According to r2SCAN meta-GGA, NbO2I [Ama2] has an electron density-of-states effective mass of 0.95 m0, a m*e along the lightest axis of 0.39 m0, an effective electron mass mn* in the direction of largest mass of 5.44 m0, an energy separation to the next conduction band at the CBM of 0.41 eV, a density of states effective mass of holes mdh of 1.80 m0 and a lowest hole effective mass in any crystal direction of 0.46 m0.

At the r2SCAN meta-GGA level, Te2SeO7 [P-1, No. 2] shows a high-frequency dielectric constant of 3.60.

According to DFT (PBE), YRu2Si2 [I4/mmm] has a formation enthalpy of -0.90 eV/atom.

According to rev-vdW-DF2, Pb2HgO2Br2 [C2/m, No. 12] has a mass per unit volume of 8.15 g/cm^3.

At the HSE06 hybrid DFT level, In2(CN2)3 [C2/m] shows a calculated lowest direct bandgap of 3.70 eV, a mass per unit volume of 3.74 g/cm^3 and a formation energy ΔEcp relative to the most competing phases of 99 meV atom⁻¹.

At the a learned potential, Reuss's bound at 300 K, on a structure that the potential relaxed and DFT didn't level, KNaTe [Pnma, No. 62] shows a Reuss bulk modulus at room temperature from a machine-learning interatomic potential of 18.3 GPa.

According to rev-vdW-DF2, CaBi2Br2 [R-3m, No. 166] has a calculated Eg of 0.44 eV.

At the r2SCAN+rVV10 level, RbSmTe2 [R-3m] (remark: 4f levels left out) shows a calculated Eg of 1.55 eV.

According to r2SCAN+rVV10, Ba2ZnSe3 [Pnma] has a mass per unit volume of 5.42 g/cm^3, a formation energy ΔEcp relative to the most competing phases of -17 meV atom⁻¹ and a cohesion energy of 4.26 eV/atom.

According to PBEsol, harmonic, lanthanum monosilicide (LaSi) [Cmcm, No. 63] has a minimum PBEsol ω_opt at Γ (< 0 if imaginary) of 111 cm^-1, a PBEsol maximum zone-center phonon frequency without the nonanalytic term of 332 cm^-1, a PBEsol frequency of the softest cell-doubling mode (negative values denote imaginary modes) of 45 cm^-1, a largest imaginary phonon frequency from PBEsol (shown as negative, 0 if none) of 0 cm^-1, a maximum phonon frequency (PBEsol) of 332 cm^-1 and an average phonon frequency (PBEsol) of 173 cm^-1.

According to DFT (PBEsol), Mo2TcAl2Si4 [I4/mmm, No. 139] has a mean atomic volume of 13.6 Å³/atom.

At the r2SCAN meta-GGA level, Sc2Ni2B2C3 [I4/mmm, No. 139] shows a formation enthalpy of -0.41 eV/atom.

According to r2SCAN meta-GGA, KSmHf2O6 [Pmn2_1, No. 31] has a mean atomic volume of 13.3 Å³/atom.

At the HSE06 hybrid DFT level, KNa3Al4Si4O16 [I-4] shows a calculated Eg of 6.55 eV.

At the r2SCAN meta-GGA level, ZrMoP [P-62m] shows a mass per unit volume of 7.57 g/cm^3, a formation energy ΔEcp relative to the most competing phases of -33 meV atom⁻¹, a cohesion energy of 5.97 eV/atom and a N(EF) of 0.40 per eV per atom.

In the lab, Na2CO3 (C2/m) shows a formation enthalpy of -1130.7 kJ/mol (298.15 K). According to HSE06 hybrid DFT, disodium carbonate (Na2CO3) [C2/m, No. 12] has a formation enthalpy of -1.79 eV/atom.